Crystal & Space group & Case & Theory & Result \\
\hline
GeNa2SSe2 & Cmc2_1 & - & DFT (r2SCAN) & ρ_calc 3.122 g cm⁻³; average nearest-neighbor distance 2.467 angstrom; a-axis length 13.90 angstrom; b lattice parameter 7.883 angstrom; c-axis length 5.993 angstrom; ⟨d_NN⟩ (Na site, 4-fold coordination) 2.917 angstrom \\
CoFePd6 & P4/mmm & -1.5% biaxial strain parallel to (001) & hybrid DFT (HSE06) & theoretical band gap 0.00 eV \\